With the Bethe-Salpeter equation (on r2SCAN's bands), we obtain for Ba2BiSbO6 (R-3) an E$_b$^BSE (lowest singlet exciton) of 0.370 eV, an exciton singlet–triplet splitting of 143.2 meV, a lowest bright exciton oscillator strength for optimally polarised light of 5.3 per nm³, a first bright exciton's total oscillator strength of 3.51 per nm³, an offset above S$_1$ of the lowest singlet exciton that is not optically dark of 0.000 meV and an energy of the first bright exciton relative to the lowest singlet of 0.000 meV. With r2SCAN with independent particles and HSE06's gap, where absorption reaches 1 per μm, we obtain for In2TaNbO6 (R3) (remark: by direct transitions alone, 0.75 eV above the indirect gap) a photon energy at α = 1 × 10⁴ cm⁻¹ of 2.95 eV. Calculations on Ti$_2$Zn$_2$N (P$\bar{3}$m1, no. 164) with r2SCAN+D4 yield a shear modulus G of 94 GPa and an elastic modulus of 231 GPa. Calculations on CaAcSb$_2$ (P6$_3$/mmc, no. 194) with DFT-r2SCAN yield an atomic volume of 36.2 Å3/atom. Calculations on ZnIn$_2$NF$_5$ (Pmn2$_1$, no. 31) with r2SCAN+rVV10 yield a shear modulus G of 28 GPa and an elastic modulus of 74 GPa. Calculations on InAlN2 (Pna21) with r2SCAN+rVV10, Reuss's bound at 300 K yield a bulk modulus in the Reuss approximation at room temperature using r²SCAN with van der Waals corrections of 172.0 GPa. With DFT-PBEsol, we obtain for a (10$\bar{1}$)-oriented MgAl$_3$GeN$_5$ surface (P2$_1$, no. 4) a surface energy per unit area of 2.06 J/m2. Calculations on LiAg$_2$SbSeS$_3$ (Pmn2$_1$, no. 31) with DFT-HSE06 yield a calculated band gap E$_g$ of 1.50 eV. With r2SCAN+U, we obtain for Ba$_3$Y$_2$Cu$_2$PtO$_{10}$ (C2/m, no. 12) a crystallographic density D$_x$ of 6.87 g/cm^3 and a formation energy with respect to competing phases of -11 meV per atom. Calculations on Cs$_2$PbGe (I$\bar{4}$2d, no. 122) (temperature: 300) with DFT-r2SCAN yield a κ$_L$ along the highest-κ direction at room temperature (r2SCAN, BTE) of 0.20 W/(m K), an average lattice thermal conductivity κ$_L$ at room temperature without isotope scattering (Boltzmann transport equation, r2SCAN) of 0.19 W/(m K), a τ$_{4ph}$⁻¹/τ$_{tot}$⁻¹ for heat-carrying modes (r2SCAN-BTE, T = 300 K) of 9.0 %, a phonon mean-free-path at a normalised accumulated thermal conductivity of 0.5 at room temperature (Peierls–Boltzmann equation, r²SCAN) of 13.7 nm, a lattice thermal conductivity along the a axis at room temperature from the Boltzmann transport equation with r2SCAN of 0.20 W/(m K) and a lattice thermal conductivity along the b axis at room temperature (BTE, r2SCAN) of 0.20 W/(m K). With DFT-HSE06, we obtain for Pb4HfSn2TeO13 (P21) a calculated direct band gap of 2.58 eV. Calculations on In2Al2SnTe4 (C2) with r2SCAN+rVV10 yield an atomic volume of 33.5 Å3/atom.